Computed values

Au2ScMg in P6_3/mmc by v2-sregTM → mean density of states in a window of roughly ±0.2 eV centred on E_F 0.649 states/eV per atom
PtAgMo in I4mm by vdW-DF-cx → mean density of states in a window of roughly ±0.2 eV centred on E_F 0.586 states/eV per atom, average Fermi velocity 5.223 10⁵ m/s